Simulation summary

According to HSE06, a (010) film of FeCo2B (about 10 Å thick, with Mn for the outermost Co) has a theoretical Eg of 0.0 eV.